Computed values

We ran r2SCAN on B sitting interstitially at the (113) twin boundary in TiSi2 (C54 structure) (A = 0.72 nm² per solute, unit cell set with c > b > a) (remark: not checked against measurements) and found that its lowest segregation energy relative to an interstitial site in bulk TiSi2 (negative = favored) is -0.74 eV.

When the interfacial fluorine interstitial in coincidence-matched C54-TiSi2(001)/TiN(111) with the TiN slab terminated by Ti (interfacial area of 1.38 nm² per solute, 7:19 surface-cell matching, rotated 4.2°, strains of -3.1% and -3.6% applied to TiN, a the shortest and c the longest lattice axis) is calculated with r2SCAN (remark: not checked against measurements; an idealized interface, with no sites tried inside the TiN; may not be fully relaxed; the host has moments that may be an artifact; the interface was relaxed in a higher electronic state), the lowest segregation energy relative to an interstitial site in bulk TiSi2 (negative = favored) is -2.93 eV.